Simulation summary

Formula  Space group  Method  Remark  Alloy formation enthalpy from the P6/mmm parent compounds ZrFe3B2 and ZrOs3B2 [meV per atom]
B2 Fe1 Os2 Zr1  Cmmm  MACE-MPA-0 (machine-learned potential)  doubtful: the cell and its end members may not have kept one structure  -4.444